Computed values

DFT-PBEsol run on Cu4MnSe4 [I-42m] finished: bulk modulus = 75 GPa
r2SCAN+rVV10 run on SnHgSeTe [P63mc] finished: volume = 32.9 Å³/atom
DFT-r2SCAN run on Na2LiN9 [C2/m, #12] finished: hole mass (harmonic mean over directions) = 2.195 m_e, highest zone-centre vibration of the computed cell = 2197 cm⁻¹, energy of mixing from LiN3 and NaN3 in the C2/m structure = 7.559 meV/atom
DFT-r2SCAN run on Sc2S [P6_3mc, #186] (remark: doubtful) finished: resistivity from phonons at 300 K (in the basal plane) = 174.5 μΩ cm, resistivity from phonons at 300 K (along c) = 140.9 μΩ cm, electron-phonon coupling constant λ = 0.909, electrons' mean free path at 300 K = 2.524 nm
r2SCAN+D4 run on Sr2Lu2AgAuS6 [Amm2] finished: hole mass (harmonic mean over directions) = 0.656 m_e
DFT-PBEsol run on Ba2CuSi [R3m, #160] finished: resistivity times mean free path, ρλ (along c) = 29.15 10⁻¹⁶ Ω m², Poisson's ratio (Hill average) = 0.302
DFT-HSE06 run on MgCd3Te4 [P3m1], -1% uniaxial strain along [1-100] finished: lowest optical phonon at the zone centre (negative if imaginary) = 24.97 cm⁻¹
r2SCAN-L run on Cu2HgGeS2Te2 [Fmm2] finished: volume = 24.5 Å³/atom
DFT-HSE06 run on Zn2ScGa3O8 [R-3m] finished: computed smallest direct gap = 4.495 eV
evGW0@PBEsol run on Sr3Sc2O5Te [P4/mmm, #123] finished: onset of strong absorption (10 per μm) = 4.860 eV, reflectance at 589 nm = 13.32 %, refractive index at 589 nm = 2.149, extinction coefficient at 589 nm = 0.000, refractive index at 193 nm = 2.376, extinction coefficient at 193 nm = 1.179
PET-OMat-S (machine-learned potential) run on Al4PNSb2 [P-4m2] finished: bulk modulus = 72 GPa
PET-OMAD-S (machine-learned potential) run on SrMgAl2Ge2 [P-3m1, #164] (remark: without LO-TO splitting) finished: top optical phonon = 279 cm-1